[r2SCAN+rVV10] amorphous InGaZnO4 with 6.9 OH per nm², surface O atom (bonded to 2 Zn, and to B of the adsorbate; 0.1 Å below the adsorbate-free surface's top heavy atom) beside the adsorbed product of the step O-H* + O-BCl2* → (O)2BCl* + HCl (earlier: BCl3 binds at O-H and loses Cl as HCl), coverage 0.86 per nm² (remark: one small patch, and a learned potential made the glass; the surface is metastable, as it has a lower form; the product may have lower forms): min. O-Zn bond distance = 1.99 angstrom, O-Zn bond length (max) = 2.03 angstrom, O–B bond length to the adsorbate = 1.36 angstrom
[r2SCAN+rVV10] pristine wurtzite ZnO(10-10), surface O atom (bonded to 3 Zn, and to In of the adsorbate; 0.1 Å above the adsorbate-free surface's top heavy atom; one of 2 alike) beside the adsorbed product of the step InMe3 → InMe2* + Me*, coverage 0.75 per nm² (remark: the product may have lower forms): min. O-Zn bond distance = 1.95 angstrom, O-Zn bond length (max) = 2.06 angstrom, O–In bond length to the adsorbate = 2.21 angstrom